Computed values

β-Ga2O3 (C2/m), Li on Ga's site next to Zr on Ga's site, charge 0, spin 1/2, on the Ga site with 4 O at a mean 1.84 Å and the Ga site with 6 O at a mean 2.00 Å, about C1 symmetry, nucleus: Ga with 4 O at 1.83 to 1.86 Å, 3.28 Å from the atom with the most spin by PBEsol on HSE06 geometries (remark: the sign means little, as η is near 1) => nuclear quadrupole coupling constant (NQCC) of gallium-69 15.9 MHz
amorphous Ga-Zn oxide (Ga:Zn = 5:1), O atom (bonded to 2 Ga and 1 Zn; 3.78 Å from the defect) at an O vacancy (charge +2; the missing O was bonded to 3 Ga; nearest metals Ga at 2.0 Å, Ga at 2.1 Å, Ga at 2.7 Å, Ga at 2.9 Å and Ga at 3.3 Å) by LAK on r2SCAN geometries (remark: such values missed their lab check; a learned potential made the glass; includes a lasting rearrangement of the glass) => ¹⁷O QCC (C_Q) 5.22 MHz
shorted capacitor of wurtzite Al0.67Sc0.33N (0001) on Pt(111) and under Zr-ended ZrN(111), 8 cation planes thick, ordered alloy with zigzag chains of the rarer cation, fcc Pt and rock-salt ZrN strained to fit the film, abrupt single-domain model, at the bottom electrode by PBEsol with a finer k-mesh on r2SCAN+rVV10 geometries (remark: the same calculation in r2SCAN+rVV10 missed its lab check; a band edge may be pinned at the Fermi level; includes any change in the interface's bonding) => change in electron barrier height on polarisation reversal (pointing away from the electrode minus towards it) -0.54 eV
bare (001) surface of C54-TiSi2, surface Ti atom (bonded to 5 Si, and to Br of the adsorbate; 0.1 Å above the adsorbate-free surface's top heavy atom) beside adsorbed atomic Br, coverage 0.64 × 10¹⁴ cm⁻² by RPBE ΔSCF on r2SCAN+rVV10 geometries (remark: its lab check passed, but had no case like this; the thin slab distorts; the surface is metastable, as it has a lower form; includes a rearrangement of the slab; its calibration, in a metal, may not carry over; a bond of the surface opens) => Ti 2p3/2 core-level binding energy (CLBE, Fermi-level reference, aligned to one measured peak) 454.15 eV